According to HSE06, trigonal Na2Mg7 (P-3m1, no. 164) has a theoretical band gap of 0.00 eV.
According to r2SCAN+rVV10, monoclinic Ge3F8 (P2_1/c, no. 14) has a hole self-trapping energy of 1.50 eV and a depth of the self-trapped hole's level of 3.49 eV.
According to r2SCAN+rVV10, the neutral silver vacancy in monoclinic Na7Cu2Ag2TlAs4 (Cm, no. 8) (Ag-rich) has a formation energy of 0.87 eV.
At the r2SCAN level, the (100) face of cubic Zr4Pt5Sn4 (P-43m, no. 215) shows a work function of 4.08 eV.